DFT results

Calculations on the (010) NaAlSe2 surface [C2/c] (t_film = 13.2 Å) with HSEsol yield a theoretical smallest direct gap of 3.659 eV.
Calculations on the (010) CdGeN2 surface [Pna21] (t_film = 6.9 Å) with HSE06 yield a theoretical smallest direct gap of 2.411 eV.
With HSE12, we obtain for the (100) LuScO3 surface [Pnma] (t_film = 5.6 Å) a theoretical smallest direct gap of 4.659 eV.
With HSE06, we obtain for the (010) Mg2CdZnO4 surface [Cm] (t_film = 5.0 Å) a theoretical smallest direct gap of 3.221 eV.
Calculations on the (100) Cd3Hg2S4Se surface [I-4m2] (t_film = 4.2 Å) with HISS yield a theoretical smallest direct gap of 2.622 eV.
Experiment gives bulk LiYF4 (I41/a) an optical gap of 10.5 eV (host band transition energy). With HISS, we obtain for the (101) LiYF4 surface [I41/a] (t_film = 9.3 Å) (remark: doubtful: the cell's symmetry or starting geometry may have kept it from a lower structure) a theoretical smallest direct gap of 9.489 eV.
With HISS, we obtain for the (110) Rb3RhH6 surface [Fm-3m] (t_film = 9.1 Å) a theoretical smallest direct gap of 3.618 eV.
Calculations on Ga5PAs3Sb [Imm2] with r2SCAN yield a theoretical smallest direct gap of 0.711 eV.